{"compound": "fluorine substituting for oxygen in amorphous indium gallium zinc oxide (In:Ga:Zn = 10:1:1)", "system": "at an O site originally bonded to Zn at 2.03 Å, In at 2.13 Å, In at 2.16 Å, In at 2.37 Å", "method": "HSE06", "remark": "a learned potential made the glass; not checked against measurements; one site in one model; includes a lasting rearrangement of the glass", "Fermi level, counted upwards from the conduction band minimum, at which the ion takes two electrons and parts into a neutral O vacancy and a distant ion (charge +1) [eV]": 0.64}
{"compound": "reactant complex (RC) of the oxidative addition RhCl(PF3)(g) + HF(g) → RhHClF(PF3)(g)", "system": "triplet", "method": "ωB97X-D3(BJ)", "F–H separation for the bond that undergoes scission in the reaction [Å]": 0.96, "F-H Mayer bond order (bond broken by the reaction)": 0.85, "Rh–F distance (bond formed in the reaction) [Å]": 2.57, "Mayer bond order for the rhodium–fluorine bond established in the course of the reaction": 0.15, "Rh–H distance (bond formed in the reaction) [Å]": 2.52, "Mayer bond order for the rhodium–hydrogen bond established in the course of the reaction": 0.00}
{"compound": "amorphous indium zinc oxide with an atomic In:Zn ratio of 1:1", "system": "Zn atom (bonded to 4 O at 1.88 to 2.11 Å), defect-free, quenched sample 7", "method": "HSE06 on r²SCAN geometries", "remark": "such values missed their lab check; a learned potential made the glass", "zinc-67 quadrupolar coupling C_Q [MHz]": -27.8}
{"compound": "anatase (titanium dioxide)", "system": "nitrogen-for-oxygen substitution, net spin 0 μB at charge +1 and 1 μB at charge 0, in a metastable form at charge +1", "method": "DD-r²SCAN", "remark": "one charge is never the lowest (negative U); a lower electronic state was found; the host also self-traps holes; such values missed their lab check", "optical ionization energy (vertical) for hole detrapping from charge +1 [eV]": 1.63}